{"compound": "monoclinic Al3Bi2SbO6", "space_group": "C2/m, no. 12", "method": "HISS", "incompressibility [GPa]": 167}
{"compound": "tetragonal ZrNiGe2", "space_group": "P4/nmm, no. 129", "method": "r²SCAN", "room-temperature resistivity [μΩ cm]": 28.5}
{"compound": "cubic BaCaAuAs", "space_group": "F-43m, no. 216", "method": "PBEsol0", "computed Eg (direct) [eV]": 1.801}
{"compound": "LaY4Ag", "space_group": "P4/mmm", "method": "SG4", "DOS within ~0.2 eV of EF [states/eV per atom]": 1.567}